Computed values

r2SCAN run on Pd₆PtZn₂ (P4₂/mnm) (remark: the magnetic order is undecided) finished: maximum local moment m_max = 0.11 μB, magnetization = 0.06 T, magnitude of the spin polarization at the Fermi level = 40 %, energetic preference for ferromagnetism over the lowest-lying alternative ordering = 1 meV per magnetic atom
r2SCAN run on MgRuO4 (P21/c) finished: maximum local moment m_max = 0.86 μB, magnetization = 0.00 T, magnitude of the spin polarization at the Fermi level = 0.00 %, energetic preference for ferromagnetism over the lowest-lying alternative ordering = -39.7 meV per magnetic atom